At the r2SCAN+rVV10 level, SrTe in No. 194 shows an electron DOS effective mass of 1.1 mₑ, a CB effective density of states at room temperature of 2.8e+19 cm^-3, a spacing of the two lowest CBs of 1.23 eV, a valence-band hole effective mass of 0.60 mₑ, a hole DOS mass m_dh of 0.92 mₑ and a 300 K effective density of valence-band states N_V of 2.2e+19 cm^-3. According to r2SCAN+U, Cs2FeF5 in P4/mmm has an average QTAIM atomic volume of Cs of 34.4 Å^3, an average QTAIM atomic volume of Fe of 7.2 Å^3 and an average QTAIM atomic volume of F of 15.6 Å^3. According to r²SCAN, scheelite-type ScVO4 in I41/a has an occupation n_3d per Sc atom of 1.1, a centre of gravity of the occupied Sc 3d states with respect to the top of the valence band of -3.02 eV, an occupation n_3d per V atom of 2.9, a centre of gravity of the occupied V 3d states with respect to the top of the valence band of -3.52 eV, an occupation n_2p per O atom of 4.8 and a centre of gravity of the occupied O 2p states with respect to the top of the valence band of -2.50 eV. According to r²SCAN, Sc2Pt2Zn3 in C2/m has a bare conduction-electron plasma energy E_p of 4.36 eV, a minimum unscreened plasma energy over polarizations of 3.43 eV, a lowest bulk plasmon energy of 12.99 eV, a Q_LSP (−ε′/ε″) at 633 nm of 0.36, a solar absorptance of an opaque sample of 38 % and a luminous transmittance of a 10 nm thick film of 32 %. According to r²SCAN, BaMgRhZn2 in P4/mmm has a wavelength of the reflectance dip of 460 nm and a R_min at the reflectivity dip of 34 %. At the r2SCAN shifted to the HSE06 gap level, Na2NiVS4 in No. 2 shows a 589 nm refractive index for polarization 20° off the c-axis of 2.31, a n (λ = 589 nm, E at 26° to b) of 2.50 and a refractive index n_a at 589 nm of 2.94. At the r²SCAN level, MgTiCo4 in No. 216 shows a N(E_F) of 1.14 per eV per atom. At the r²SCAN level, HfTi2IrAu2Al3 in Amm2 shows a colour parameter L* of 77, a colour parameter a* of 2, a CIE 1976 b* coordinate of 3 and a C* value in CIELAB color space of 3.